Computed values

compound & system & method & remark & Mo 3d5/2 binding energy (referenced to the Fermi level, calibrated to one measured line) [eV] & Mo 3d5/2 chemical shift referenced to the substrate's own Mo 3d5/2 line [eV] \\
\hline
Mo(110)-(2×1)-O (θ = 1/2, 3-fold hollow sites) & surface Mo atom (bonded to O and 10 Mo, and to Cl of the adsorbate; 1.1 Å below the adsorbate-free surface's top heavy atom; one of 4 alike) beside reacted Si2Cl6 (split into Cl4Si2 (on O) and 2 × Cl (on Mo)), coverage 0.89 per nm² & RPBE ΔSCF on r²SCAN+rVV10 geometries & its lab check passed, but had no case like this; other products may be lower & 228.07 & 0.17 \\